First-principles data

Within GGA-PBEsol, Ti$_{12}$Ga$_5$C$_6$Te in #187 is found to have a bulk modulus K of 150 GPa. pentatungsten trisilicide in #129 was studied in DFT-LDA, where its net spin moment equals 0.00 μ_B/atom. KO₄Te₂Ti₅ in #123 was studied in r²SCAN, where its ΔH$_f$ equals -2.20 eV/atom. KIr$_4$Al$_3$Sn intermetallic in #129 was studied in r2SCAN+rVV10, where its ΔH$_f$ equals -0.73 eV/atom.